Simulation summary

Sr2TmTaO6 (P21/c), at 600 K by DFT (r2SCAN) -> lattice contribution to the thermal conductivity parallel to a 2.0 W m-1 K-1, LTC along the b-axis 1.9 W m-1 K-1, κ_lat (c axis) 2.0 W m-1 K-1
NaDyS2 (R-3m, #166), free holes by hybrid DFT (HSE06) -> 900 K Seebeck coefficient when doped to 1e+18 carriers per cubic centimeter 768 uV/K, 900 K Seebeck coefficient when doped to 1e+19 carriers per cubic centimeter 570 uV/K, 900 K Seebeck coefficient when doped to 1e+20 carriers per cubic centimeter 373 uV/K, 900 K Seebeck coefficient when doped to 1e+21 carriers per cubic centimeter 186 uV/K
Al2(SeO3)3 (P63/m), at 600 K by DFT (r2SCAN) -> a-axis κ_ph within one 100 nm crystallite 1.3 W m-1 K-1, lattice contribution to the thermal conductivity along b within one grain of size 100 nm 1.3 W m-1 K-1, κ_L ∥ c (within one 100 nm grain) 4.4 W m-1 K-1
Hf2ZrNiPd3As4 (Pm, #6) by HSE06 + spin-orbit coupling -> Seebeck coefficient S (undoped, DOS scattering, 300 K) 5 uV/K, Seebeck coefficient S (undoped, DOS scattering, 600 K) 3 uV/K, Seebeck coefficient S (undoped, DOS scattering, 900 K) 2 uV/K
diopside (calcium magnesium metasilicate) (C2/c, #15), electron carriers by r²SCAN + spin-orbit coupling -> maximum S²σ/τ at 300 K 2.8 ×10¹⁰ W/(m K² s), maximum S²σ/τ at 600 K 7.8 ×10¹⁰ W/(m K² s), maximum S²σ/τ at 900 K 14 ×10¹⁰ W/(m K² s)
bismuth titanate (Cc, #9) by DFT (r2SCAN) -> largest phonon frequency in the Brillouin zone 876 cm-1, highest Γ-point LO phonon wavenumber 876 cm-1, mean phonon frequency 316 cm-1, Debye temperature from the mean phonon frequency 607 K, largest frequency gap in the phonon band structure 0 cm-1, zero-point energy (ZPE) 58.8 meV per atom
Bi4V2O11 (Cm, #8), electron carriers by HSE06 + spin-orbit coupling -> 300 K Seebeck coefficient when doped to 1e+18 carriers per cubic centimeter -561 uV/K, 300 K Seebeck coefficient when doped to 1e+19 carriers per cubic centimeter -365 uV/K, 300 K Seebeck coefficient when doped to 1e+20 carriers per cubic centimeter -185 uV/K, 300 K Seebeck coefficient when doped to 1e+21 carriers per cubic centimeter -54 uV/K
Au2SnS3 (Cmc2_1, #36), free holes by HSE06 + spin-orbit coupling -> 600 K Seebeck coefficient when doped to 1e+18 carriers per cubic centimeter 564 uV/K, 600 K Seebeck coefficient when doped to 1e+19 carriers per cubic centimeter 367 uV/K, 600 K Seebeck coefficient when doped to 1e+20 carriers per cubic centimeter 183 uV/K, 600 K Seebeck coefficient when doped to 1e+21 carriers per cubic centimeter 61 uV/K
In7S10 (R32, #155) by r²SCAN and r²SCAN+rVV10 (remark: signs depend on the cell's orientation) -> ionic part of the EO coefficient r41 -1.38 pm/V, ionic part of the EO coefficient r11 0.21 pm/V
K3(B12H12)Br (R-3m), electrons by HSE06 + spin-orbit coupling -> maximum S²σ/τ at 300 K 2.8 ×10¹⁰ W/(m K² s), maximum S²σ/τ at 600 K 7.5 ×10¹⁰ W/(m K² s), maximum S²σ/τ at 900 K 14 ×10¹⁰ W/(m K² s)
SrLa2HfO6 (R3, #146), at T = 600 K by DFT (r2SCAN) -> lattice contribution to the thermal conductivity parallel to a 2.7 W m-1 K-1, LTC along the b-axis 2.7 W m-1 K-1, κ_lat (c axis) 1.9 W m-1 K-1
AgCuZnSiTe4 (I-4, #82) by HSE06 + spin-orbit coupling -> Seebeck coefficient S (undoped, DOS scattering, 600 K) -295 uV/K, Seebeck coefficient S (undoped, DOS scattering, 900 K) -240 uV/K
Hg2As3Br (C2/c, #15) by HSE06 + spin-orbit coupling -> intrinsic conductivity normalised by the scattering time τ along the axis of highest σ at 900 K 0.0017 ×10¹⁸ per Ω m s, intrinsic conductivity per relaxation time σ/τ at 900 K along the second most conductive axis 0.0012 ×10¹⁸ per Ω m s, smallest eigenvalue of the σ/τ tensor at zero doping and 900 K 0.0010 ×10¹⁸ per Ω m s
WO2(TeO3) (Cc) by DFT (r2SCAN) -> highest polar LO phonon frequency 997 cm-1
BaC2 (C2/c), holes by HSE06 + spin-orbit coupling -> 900 K Seebeck coefficient when doped to 1e+18 carriers per cubic centimeter 863 uV/K, 900 K Seebeck coefficient when doped to 1e+19 carriers per cubic centimeter 665 uV/K, 900 K Seebeck coefficient when doped to 1e+20 carriers per cubic centimeter 466 uV/K, 900 K Seebeck coefficient when doped to 1e+21 carriers per cubic centimeter 268 uV/K
Mg3PN (P4/mbm) by r²SCAN + spin-orbit coupling -> a-axis electrical conductivity per relaxation time σ/τ of the undoped material at 900 K 2.8e-05 ×10¹⁸ per Ω m s, σ_cc/τ at zero doping and T = 900 K 4.3e-05 ×10¹⁸ per Ω m s